Simulation summary

At the DFT (r2SCAN) level, the recoil ejection of AlF2 from the surface of fluorinated α-Al2O3(0001), with 15.3 bridging F per nm², then modified (O replaced by 2 F: 1.5 per nm²) (kick along the outward normal to the group AlF2 as a whole, which has 3 Al-F bonds to the surface and whose Al lies 1.10 Å below the highest atom, 1.37 nm² cell at 0 K) shows a mean length of its Al-F bonds to the surface (before the kick) of 1.87 Å, a mean Al-F bond length within the group (before the kick) of 1.66 Å, a total Bader charge of the group (before the kick) of 0.85 e, a Bader charge of the kicked Al (before the kick) of 2.53 e and a mean Bader charge of the F bonded to it (before the kick) of -0.86 e.

According to LDA on r2SCAN+rVV10 geometries, a free-standing (111) slab of monoclinic (P21/c) ZrO$_2$ with 6 cation layers (bare, doped with 1 Ge for Zr per 49 Å² cell, dopants in the outermost cation layer) (remark: the same calculation in r2SCAN+rVV10 missed its lab check; includes a lasting rearrangement of the host) has a segregation energy from the film's middle (negative if favorable) of -0.802 eV per Ge.

According to r2SCAN+rVV10, an N atom (in C6H18N3O3Ti; bonded to 2 C and Ti; one of 3 alike) of the adsorbed product of the step O-Ti(NMe2)3* + O3 → O-Ti(NMe2)2(NMeCH2-OOOH)* (earlier: Ti(NMe2)4 binds at O-H and loses NMe2 as HNMe2) on (001)-oriented anatase TiO$_2$ after surface hydroxylation (4.7 × 10¹⁴ terminal OH groups/cm²) (coverage 0.78 per nm²) (remark: the real surface's full reconstruction is left out; the product may have lower forms) has a shortest bond length N-C of 1.39 Å, a longest bond length N-C of 1.46 Å, a bond length N-Ti of 1.94 Å and a height above the adsorbate-free surface's top heavy atom of 2.2 Å.

According to r2SCAN+rVV10, (Mg, Si) co-doped layered hexagonal AlN with 16.7% Mg and 16.7% Si on the cation sites, layers held flat (clamped to the wurtzite phase's (0001) plane at -2% biaxial strain, one quasi-random Al32Mg8Si8N48 cell) (remark: not checked against measurements) has an energy relative to the wurtzite film of 577.0 meV per formula unit.

According to G0W0 from r2SCAN + r2SCAN relaxation energies, a tungsten dopant on a gallium site in cubic Ga$_7$AlAs$_8$ (F$\bar{4}$3m, #216) (an ordered alloy, on the 4a site with 4 As neighbours at a mean 2.46 Å) (remark: spin-orbit coupling matters here, and is left out; less sure for a partly filled d or f shell; not converged with the cell's size; not checked against measurements) has a transition level above valence band (0/-1) of 1.42 eV.

At the DFT (r2SCAN) level, the 11 O atoms (those within 4 Å of the defect) at an O vacancy (charge 0; the missing O was bonded to 1 In, 2 Ga and 1 Zn; nearest metals In at 1.6 Å, Ga at 1.6 Å, Ga at 2.7 Å, Zn at 3.1 Å and Ga at 3.2 Å) in a-In–Ga–Zn–O with cation ratio In:Ga:Zn = 3:2:1 (remark: not checked against measurements; a learned potential made the glass; the structure isn't a minimum in HSE06) shows a mean initial-state O 1s binding-energy shift (relative to the same atoms without the defect) of -0.04 eV.

According to rev-vdW-DF2, the splitting of adsorbed COOH into adsorbed CO$_2$ and one hydrogen adatom on the silicon-terminated (210) face of HfSi (axis lengths b < c < a) (remark: this method missed its lab check) has an activation barrier from the adsorbed reactant of 0.51 eV.

According to LAK with a full core hole on r2SCAN geometries, an O atom (neighbours Ga at 1.88 Å (which has 4 O), In at 2.06 Å (5 O), In at 2.30 Å (6 O); 2.24 Å from the defect) at an O vacancy (charge +2; the missing O was bonded to 2 In and 1 Ga; nearest metals Ga at 2.0 Å, In at 2.2 Å, In at 2.5 Å, Ga at 3.3 Å and Zn at 3.6 Å) in a-In–Ga–Zn–O with cation ratio In:Ga:Zn = 2:1:2 (1 eV broadening, energy scale calibrated to ZnO's measured peak) (remark: not checked against measurements; a learned potential made the glass; includes a lasting rearrangement of the glass) has a peak cross-section of the O K-edge absorption (1st of 4 peaks) of 0.81 Mb, a peak cross-section of the O K-edge absorption (2nd of 4 peaks) of 0.72 Mb, a peak cross-section of the O K-edge absorption (3rd of 4 peaks) of 0.53 Mb and a peak cross-section of the O K-edge absorption (4th of 4 peaks) of 0.35 Mb.

According to optB88-vdW on rev-vdW-DF2 geometries, an ordered monolayer of the alcohol C10H5F17O (R-OH → RO* + ½ H2, R = 1H,1H,2H,2H-perfluorodecyl) on bare (111)-oriented gold surface (remark: this kind of calculation missed its lab check; without the herringbone reconstruction) has a packing density with the lowest energy per molecule (out of 2.29, 2.75 and 3.43) of 3.43 molecules/nm².

At the DFT (r2SCAN) level, a Ga atom (bonded to 4 O; 3.46 Å from the defect) at an O vacancy (charge 0; the missing O was bonded to 1 Ga and 3 Zn; nearest metals Zn at 1.4 Å, Zn at 1.8 Å, Zn at 2.1 Å, Ga at 2.2 Å and Ga at 3.5 Å) in amorphous Ga-Zn oxide (Ga:Zn = 1:1) (remark: not checked against measurements; a learned potential made the glass; with the core hole its sign may differ) shows an initial-state Ga 1s binding-energy shift (relative to its element's mean in the defect-free film) of 0.36 eV and an initial-state Ga 1s binding-energy shift (relative to the same atom without the defect) of 0.17 eV.

At the DLPNO-CCSD(T)/CBS//B3LYP-D4 plus ωB97M-V/SMD solvation with no outer waters level, the aqueous half-reaction [Sn(HPO4)(OH)3(H2O)2]⁻ + 2 H⁺ + 2 e⁻ ⇌ [Sn(HPO4)(OH)(H2O)]⁻ + 3 H2O (ligand, in any protonation state: phosphate) (remark: the same calculation in ωB97M-V/SMD missed its lab check; the method's mean absolute error on like measurements is 0.29 V) shows a standard reduction potential vs SHE of 0.30 V.

At the DFT (r2SCAN) level, an O atom (bonded to 2 In and 2 Ga; to 1 In and 2 Ga without the defect; 3.38 Å from the defect) at an O vacancy (charge 0; the missing O was bonded to 2 In and 1 Zn; nearest metals In at 1.8 Å, Zn at 2.0 Å, In at 2.1 Å, In at 3.5 Å and Ga at 3.5 Å) in amorphous In-Ga-Zn oxide (In:Ga:Zn = 4:2:3) (remark: not checked against measurements; a learned potential made the glass; with the core hole its sign may differ) shows an initial-state O 1s binding-energy shift (relative to its element's mean in the defect-free film) of 0.46 eV and an initial-state O 1s binding-energy shift (relative to the same atom without the defect) of -0.23 eV.

At the DFT (r2SCAN) level, an O atom (neighbours In at 2.08 Å (which has 5 O), In at 2.12 Å (4 O), In at 2.38 Å (4 O); H at 2.25 Å; 2.16 Å from the defect) at an O vacancy with one H 3.5 Å away (charge -1; as H on metal; the missing O was bonded to 3 In and 1 Ga; the metals nearest to the vacant site are In at 1.6 Å, In at 1.8 Å, In at 2.2 Å, Zn at 3.5 Å and Ga at 3.6 Å) in amorphous form of InGaZnO$_4$ (remark: such values missed their lab check; a learned potential made the glass; metals trap two of the electrons, and in HSE06 such forms are almost never as stable as charge +1) shows a quadrupole coupling C_Q of ¹⁷O of 5.01 MHz and a field-gradient asymmetry η of 0.31.

At the r2SCAN molecular dynamics level, the recoil ejection of H from the surface of H-terminated Si(110) (one H per surface Si) after addition of 1.6 HCl per nm² (kick along the outward normal to the H atom, which has 1 H-Si bond to the surface and lies 1.12 Å below the highest atom, 1.25 nm² cell at 0 K, one trajectory after a recoil of 4.086 eV) shows a gain in potential energy (at 1.95 fs) of 0.31 eV, a gain in potential energy (at 4.07 fs) of 1.33 eV, a gain in potential energy (at 6.24 fs) of 2.44 eV, a gain in potential energy (at 10.89 fs) of 3.40 eV, a gain in potential energy (at 17.52 fs) of 3.67 eV and a gain in potential energy (at 27.1 fs) of 3.79 eV.

At the r2SCAN+rVV10 level, 6-atom magnesium cluster on the (111) surface of aluminum (unreacted with the surface) (remark: this method missed its lab check) shows an energy of the heaped or upright form less the flat-lying form of 0.23 eV.

At the DFT (r2SCAN) level, a Ga atom (with a share of the trapped electrons; neighbours O at 1.85, 1.87 and 1.97 Å; nearest metal Ga at 2.42 Å; 1.68 Å from the defect) at an O vacancy holding one H (charge -1; as H on metal; the missing O was bonded to 3 Ga; nearest metals Ga at 1.6 Å, Ga at 1.7 Å, Ga at 2.1 Å, Ga at 3.4 Å and Ga at 3.5 Å) in a-In–Ga–Zn–O with cation ratio In:Ga:Zn = 1:4:1 (remark: such values missed their lab check; a learned potential made the glass; metals trap two of the electrons, and in HSE06 such forms are almost never as stable as charge +1; the sign means little, as η is near 1) shows a quadrupole coupling C_Q of ⁷¹Ga of -21.1 MHz and a field-gradient asymmetry η of 0.90.